Simulation summary

Task: estimate the r2SCAN result for a Ga atom (bonded to 5 O; 3.14 Å from the defect) at an O vacancy holding one H (charge -1; as H on metal; the missing O was bonded to 1 In, 1 Ga and 2 Zn; nearest metals Zn at 1.7 Å, Ga at 2.0 Å, Zn at 2.3 Å, In at 2.5 Å and Zn at 3.2 Å) in low-density a-InGaZnO4 model with ρ = 4.75 g·cm⁻³ (remark: such values missed their lab check; a learned potential made the glass; it may ionize in a larger cell; metals trap two of the electrons, and in HSE06 such forms are almost never as stable as charge +1; the sign means little, as η is near 1).
Answer: ⁷¹Ga quadrupole coupling constant (C_Q) -12.8 MHz and asymmetry parameter of the nuclear quadrupole interaction 0.97

Q: What does PBEsol give for wurtzite ZnO containing 4.17 at.% calcium relative to total cations (0 GPa, one Zn46Ca2O48 quasirandom supercell, spatially uniform +P to −P switching through P6_3/mmc) (remark: the same calculation in r2SCAN+rVV10 missed its lab check; real films switch at far lower fields)?
A: The intrinsic coercive field from max. dE/dP along the path, forward switching is 18.0 MV/cm and the intrinsic switching field from the maximum slope of the energy path, backward is 18.5 MV/cm.

Task: estimate the PBEsol ΔSCF on HSE06 geometries result for an O atom (bonded to 2 Si at 1.62 to 1.64 Å with an angle of 135°; 5.5 Å from the defect's centre; 3.7 Å into the amorphous SiO2 from the interface) at an O vacancy (charge -1; spin moment 1 μB; 0.5 Å into the monoclinic HfO2 from the interface) in a stack of layer of (001)-oriented m-HfO2 with an amorphous SiO2 underlayer (remark: atoms' shifts narrowly missed their lab check; one small model of the interface; the mean of any spin-split line).
Answer: O 1s BE shift vs. the same atom without the defect -0.52 eV

Q: What does ωB97M-V/SMD//B3LYP-D4 give for HF-mediated Si–O bond scission in the SiO2 model cluster Si(OSiH3)3-OSiH3 in water (explicit solvation by 3 further H2O, 1 mol dm⁻³ etchant, by an associative mechanism) (remark: this method missed its lab check; in ωB97M-V/SMD it lies below a neighboring minimum, so is no barrier from that side)?
A: The Gibbs energy ΔG of transition state 2 (transfer of hydrogen) relative to the infinitely separated reactants at 25 °C is 52.3 kJ mol⁻¹ and the ΔG(TS3, Si–O cleavage) vs. separated reactants at 25 °C is 50.2 kJ mol⁻¹.

Task: estimate the HSE06 on r2SCAN geometries result for an In atom (bonded to 5 O at 2.06 to 2.40 Å) in a-InGaZnO (In:Ga:Zn = 4:1:1) (melt-quench model no. 3, without defects) (remark: such values missed their lab check, which had only other elements; a learned potential made the glass).
Answer: C_Q(¹¹⁵In) -289 MHz

Task: estimate the rev-vdW-DF2 result for TMA/Co(0001) (clean surface) (coverage 1.19 per nm², reacted: split into AlCH3 (on Co) and 2 × CH3 (on Co), 2 Al-C bonds opened) (remark: the same calculation in r2SCAN+rVV10 missed its lab check; counts from the monomer, though the vapour can be largely dimers).
Answer: energy change on reactive adsorption of the gas-phase molecule (negative if exothermic) -2.12 eV

Q: What does rev-vdW-DF2 give for the band of the skeletal bend at Hf bonded to three Cl and three O (mixed with the bend of OH bonded to three Hf; antisymmetric Hf-O stretch of O bonded to three Hf; one mode per cell) at the reacting site after the step O-H* + HfCl4 → O-HfCl3* + HCl on hydroxylated m-HfO2(001) with 7.6 bridging OH/nm² (A_cell = 1.1 nm²) (remark: such values missed their lab check in r2SCAN+rVV10; the product may have lower forms; less sure, as it couples to atoms that were held)?
A: The ν̃_harm is 545 cm^-1.

Task: estimate the r2SCAN result for Y-substituted Pbca Hf0.5Zr0.5O2 (antipolar orthorhombic), Y/(all cations) = 6.25%, compensating O vacancy site fraction = 1.56% (Hf15Zr15Y2O63 SQS supercell, one configuration, matched to the polar phase's (001) plane at +2% biaxial strain, own lowest-energy orientation) (remark: not checked against measurements).
Answer: ΔE relative to the polar Pca2_1 film -16.0 meV per formula unit

Q: What does r2SCAN with HSE06 band edges give for Y-site Ru (RuY) in YAG (yttrium aluminum garnet) (optimal growth conditions for doping, Ru at 0 eV and Y at -7.39 eV on a chemical-potential scale where the pure elements are 0) (remark: not checked against measurements)?
A: The formation energy E_f of the defect with charge +2 for a Fermi level at the top of the valence band is -1.68 eV, the formation energy E_f of the defect with charge +1 for a Fermi level at the top of the valence band is -0.32 eV, the formation energy E_f of the defect with charge 0 for a Fermi level at the top of the valence band is 2.21 eV, the formation energy E_f of the defect with charge -1 for a Fermi level at the top of the valence band is 5.93 eV, the formation energy E_f of the defect with charge -2 for a Fermi level at the top of the valence band is 11.40 eV and the formation energy for E_F in the middle of the band gap is 2.21 eV.

Task: estimate the optB88-vdW//rev-vdW-DF2 result for dissociation of adsorbed SiBr3Cl into SiBr3* and Cl* on Si-terminated t-WSi2(112) (tetragonal) (remark: the same calculation in rev-vdW-DF2 missed its lab check).
Answer: activation barrier relative to the adsorbed reactant 0.61 eV and E_TS relative to the gas-phase reactant -0.03 eV

Q: What does LAK on r2SCAN geometries give for a Ga atom (bonded to 4 O; 4.00 Å from the defect) at an O vacancy (charge 0; the missing O was bonded to 2 In and 1 Ga; nearest metals Ga at 1.7 Å, In at 1.9 Å, In at 2.0 Å, Ga at 3.7 Å and In at 3.7 Å) in amorphous In-Ga-O with In:Ga = 1:1 (remark: such values missed their lab check; a learned potential made the glass; the structure isn't a minimum in HSE06)?
A: The ⁷¹Ga quadrupole coupling constant (C_Q) is -19.5 MHz.

Q: What does RPBE on r2SCAN geometries give for Ti-site Mo (MoTi) in tetragonal titanium tantalum nitride TiTaN2 (I4_1/amd, No. 141) (alloy with an ordered atomic arrangement) (remark: not checked against measurements)?
A: The Mo impurity formation energy, referenced to bulk Mo and bulk Ti is 3.08 eV.

Task: estimate the HSE06 result for Al-site Co (CoAl) in monoclinic yttrium aluminum nitride YAl3N4 (Cm, No. 8) (chemically ordered alloy, 2a site, 4 N neighbors, mean bond length 1.96 Å) (remark: this method missed its lab check on levels).
Answer: ZPL of the conduction-band-to-defect transition (initial charge state 0) 2.43 eV, lattice reorganization energy λ (e⁻ capture, initial q = 0) 0.68 eV, mean phonon energy of the q → q − 1 electron-capture transition with q = 0 76 meV, lower bound on the Huang–Rhys factor S for electron capture in charge state 0 8.9, configuration-coordinate crossing-point barrier for electron capture by the 0 charge state 1.13 eV and peak emission energy E_em for electron capture at charge 0 (if radiative) 1.75 eV

Task: estimate the HSE06 on r2SCAN+rVV10 geometries result for the 6-cation-layer brookite TiO2(100) slab in vacuum (HF adsorbed on both surfaces at 3 per 28 Å² each, indexed to lattice parameters 9.2, 5.4 and 5.1 Å) (remark: not checked against measurements).
Answer: surface formation energy (mean of both faces, relative to the crystal and free HF at 0 K) -1.03 J/m² and energy of adsorption on the initially bare film, per HF (negative when energetically favoured) -1.169 eV

Task: estimate the scalar-relativistic CCSD(T) result for the Rh–Ag pair (neutral atoms, isolated) (lowest-lying state found, central collision (b = 0), energy in the centre-of-mass frame) (remark: not checked against measurements).
Answer: distance of closest approach r_0 at E = 1000 eV 0.699 Å and distance of closest approach r_0 at E = 3000 eV 0.502 Å

Task: estimate the scalar-relativistic MP2 result for the Al–Rh pair (neutral atoms, isolated) (lowest state found, referenced to the free atoms) (remark: not checked against measurements).
Answer: potential energy of interaction with the atoms 1.1 Å apart 56.82 eV, potential energy of interaction with the atoms 1.2 Å apart 33.53 eV, potential energy of interaction with the atoms 1.3 Å apart 19.13 eV, potential energy of interaction with the atoms 1.4 Å apart 10.12 eV, potential energy of interaction with the atoms 1.5 Å apart 4.403 eV and potential energy of interaction with the atoms 1.6 Å apart 0.741 eV